Simulation summary

Be4AlAsSe4 in Cmc21, (100) surface | r²SCAN | γ<sub>surf</sub> 0.4 J/m²
Ag<sub>3</sub>Ge<sub>5</sub>P<sub>6</sub>(110) in I-43m | r²SCAN+rVV10 (remark: may be polar) | γ<sub>surf</sub> 1.1 J/m²
potassium beryllium antimonide (KBeSb) in P6<sub>3</sub>/mmc, (0001) facet | r²SCAN (remark: may be polar) | γ<sub>surf</sub> 0.8 J/m²
calcium yttrium sulfide (Ca<sub>2</sub>YS<sub>3</sub>) in P-3m1, (10-13) facet | r²SCAN+rVV10 | γ<sub>surf</sub> 0.9 J/m²
WB3 in P-3m1, (10-10) surface | r²SCAN | γ<sub>surf</sub> 3.2 J/m²
Hg3CdO4 in P-43m, (100) surface | r²SCAN | γ<sub>surf</sub> 0.5 J/m²
Br<sub>2</sub>OTi(010) in Imm2 | r²SCAN+rVV10 | γ<sub>surf</sub> 0.1 J/m²
intermetallic TiNb<sub>2</sub>Cu(104) in P4/nmm | r²SCAN | γ<sub>surf</sub> 2.0 J/m²
cesium mercury aluminum selenide (CsHg<sub>2</sub>AlSe<sub>4</sub>) in P3<sub>1</sub>21, (01-12) facet | r²SCAN | γ<sub>surf</sub> 0.2 J/m²
F<sub>3</sub>P(102) in Pnma | r²SCAN+rVV10 (remark: perhaps lowered by a distortion) | γ<sub>surf</sub> 0.1 J/m²
FeO<sub>8</sub>SbSn<sub>2</sub>(010) in Cmmm | r²SCAN+U | γ<sub>surf</sub> 1.2 J/m²
Bi3S4Cl in R3m, (0001) surface | r²SCAN | γ<sub>surf</sub> 0.0 J/m²
lanthanum nickel silicide (La<sub>3</sub>Ni<sub>3</sub>Si<sub>7</sub>) in Amm2, (100) facet, non-spin-polarized | r²SCAN | γ<sub>surf</sub> 1.4 J/m²
NiCuAl4 in P4/mmm, (001) surface, no spin | r²SCAN | γ<sub>surf</sub> 1.6 J/m²
GeHgRb<sub>2</sub>Te<sub>6</sub>Zn<sub>2</sub>(001) in C2/c | r²SCAN | γ<sub>surf</sub> 0.2 J/m²
beryllium iron fluoride (BeFeF<sub>4</sub>) in Cmcm, (112) facet | r²SCAN+rVV10 | γ<sub>surf</sub> 0.6 J/m²
PtSn3Se4S4 in P-3m1, (01-18) surface | r²SCAN+rVV10 | γ<sub>surf</sub> 0.5 J/m²
CuCr2Te4 in Fd-3m, (311) surface | r²SCAN | γ<sub>surf</sub> 0.6 J/m²
mercury zinc antimonide (HgZn<sub>3</sub>Sb<sub>8</sub>) in P2<sub>1</sub>, (001) facet | r²SCAN+rVV10 | γ<sub>surf</sub> 0.4 J/m²
zinc blende MgTe(211) | r²SCAN | γ<sub>surf</sub> 0.5 J/m²
Be<sub>3</sub>Se<sub>2</sub>Te(11-24) in P3<sub>1</sub> | r²SCAN+rVV10 | γ<sub>surf</sub> 0.6 J/m²
Cs3VO4 in Pnma, (111) surface | r²SCAN | γ<sub>surf</sub> 0.3 J/m²
Mg2CuAgSb2 in I-4c2, (114) surface | r²SCAN+rVV10 (remark: perhaps lowered by a distortion) | γ<sub>surf</sub> 0.8 J/m²
Ir2Pt6BeSi3 in Cmmm, (221) surface | r²SCAN | γ<sub>surf</sub> 2.2 J/m²